## C (space group Fd$\bar{3}$m, #227), sulfur substitutional (S$_\text{C}$), net magnetization 0 μB (q = 0), 1 μB (q = -1)
DD-r2SCAN + one-dimensional multiphonon theory with HSE06 coupling results
remark: a lower electronic state was found; from an extrapolated curve; such values missed their lab check badly, and real capture can be far faster
direct multiphonon capture cross-section at 300 K (electron capture at charge 0): 4.9e-15 cm²

## SiO$_2$ on the polar planes of SiC (4H polytype, model 3), Si atom (bonded to 4 C at 1.87 to 1.90 Å; 5.8 Å from the defect's centre; 6.4 Å into the 4H-SiC from the interface at the C face (000-1) of 4H-SiC) at interstitial H (charge +1; 4.5 Å into the 4H-SiC from the interface at the Si face (0001) of 4H-SiC) in a stack
r2SCAN ΔSCF on HSE06 geometries results
remark: atoms' shifts narrowly missed their lab check; one small model of the interface; the frozen core made Si's shifts 12% too large in test molecules
core-level Si 2p binding-energy shift (relative to the same atom without the defect): 0.27 eV